Crystal, Symmetry, Case, Functional, Remark, Result
boron monoselenide, R3̄m, -, HSE06+D3, -, V/N 15.4 Å³/atom
intermetallic Sc₅Ru, C2/m, ISPIN = 1, r2SCAN+rVV10, -, D_calc 4.11 g cm⁻³; cohesive energy E_c 4.83 eV/atom; density of states at the Fermi level 1.064 per eV per atom
Ag4Cd3Zn, P4/mmm, -, r2SCAN, -, mean energy for a set of vacant lattice sites 0.41 eV
BiGa2Se4, P4/nnc, -, r2SCAN, -, formation energy -0.64 eV/atom
(010)-oriented βII-lithium manganese silicate surface, -, -, r2SCAN+U, -, surface formation energy 0.57 J m⁻²
(110)-oriented intermetallic Ni₄Pt₅ surface, I4/mmm, -, r2SCAN, -, surface formation energy 2.07 J m⁻²
intermetallic RuPt₃, P4/nmm, -, r2SCAN, -, formation energy -0.02 eV/atom
PdBi₂₄As₇S₄₈, P1, -, r2SCAN+rVV10, the magnetic order is undecided, net magnetic moment μ 0.01 μB per atom
lead diselenide, I4/mcm, -, r2SCAN+rVV10, -, area fraction of {001} facets in the Wulff shape 1.5 %
InAlN₂ (indium aluminum nitride), Pmc2₁, (130) surface, r2SCAN, -, surface formation energy 1.86 J m⁻²
Sn₃Te₄ (tin telluride), R3̄m, neutral vacancy on the Sn sublattice (VSn), r2SCAN, -, ΔM_tot per vacancy 0.00 Bohr magnetons
ZnCuAgGeTe₄, I4̄, -, an optimally tuned hybrid (PBE-based), -, SR exact-exchange weight from optimal tuning 30.3 %; spread of the Wannier function used for tuning 3.14 Å²
(311)-oriented cubic Laves phase Al₂Sc surface, -, -, r2SCAN, -, work function Φ 3.88 eV
CrB-type NiPr, -, H at an interstitial site (Hᵢ), r2SCAN, 4f moments left out, H binding energy (one added atom) 0.58 eV; volume occupied by a single inserted H atom 7.9 Å³; M_tot(host cell + one H atom) − M_tot(host cell) 0.00 Bohr magnetons
intermetallic Zr₂Nb₃Re, R3̄m, -, r2SCAN, -, formation energy -0.16 eV/atom
Sr₈Bi₅Br (strontium bismuth bromide), I4̄, -, r2SCAN+rVV10, -, computed E_gap 0.89 eV